At the LDA level, a sheet of PdTaNbSe6 (on the lattice of PdTaNbS6) shows a nearest-neighbor distance averaged over all atoms of 2.484 Å, a thickness d from the bottommost to the topmost atom of 4.029 Å and a mean bond length between the Se site and its 3 nearest neighbours of 2.546 Å.

At the PBE level, wurtzite InAs shows a shear sound speed (polycrystalline) of 2.131 km/s and a Debye temperature from elastic constants of 228.6 K. Experiment gives InAs (F-43m) a transverse speed of sound of 2.35 km/s and a Debye temperature of 249 K (bulk value).

At the PBEsol level, CaGa2 in P6_3/mmc ((0001) in-plane biaxial strain of +2%) shows a near-Fermi-level density of states (DOS, window half-width ≈ 0.2 eV) of 0.141 states/eV per atom, an energy difference ΔE with respect to the unstrained lattice of 6.709 meV/atom and a mean biaxial stress (tension positive) of 2.583 GPa.

According to PBE+D3(BJ), BiSbSe3 in R3m has a compression modulus of 40 GPa.

At the HSE06@PBE level, TaNbO5 in Pmc2_1 (+2.4% biaxial strain in (010), no Poisson relaxation) shows a calculated band gap of 4.5 eV.

At the LDA level, Sr2TiMnS6 in Fm-3m shows a magnetic moment of 0.3 μB per atom.

At the HSE06 level, PbMgSe2 in R-3m (external pressure of 1 GPa) shows a calculated band gap of 1.2 eV.

According to LDA, ScBiFe2O6 in R3 (spins ferromagnetic) has a mean atomic volume of 11 Å³ per atom.

According to PET-OMat-S (machine-learned potential), AgCu2Al in Fm-3m has a modulus of rigidity (Hill average) of 24.26 GPa, a Young's modulus E in the Hill approximation of 68.12 GPa, a C11 of 123.1 GPa, a C12 of 115.6 GPa, a C44 of 63.91 GPa and a Poisson's ratio (Hill) of 0.404.

According to GFN1-xTB (tight binding), WNbS4 in P-6m2 ((0001) in-plane biaxial strain of -0.5%) has a mean atomic volume of 17 Å³ per atom.

At the PBEsol level, ZrSi5N8 in R-3m shows a ΔHf of -1.0 eV atom⁻¹.

According to GFN1-xTB (tight binding), Si8Ge7C in F-43m (-1% biaxial strain in the (001) plane) has a calculated band gap of 0.0 eV.